{"compound": "K at the fcc Au Σ9 (221)[1-10] symmetric tilt GB", "system": "0.77 nm² per solute atom", "method": "DFT-PBEsol", "remark": "the same calculation in r2SCAN missed its lab check", "E_seg at the most favorable segregation site, relative to a substitutional site in bulk Au (negative if bound) [eV]": -0.95}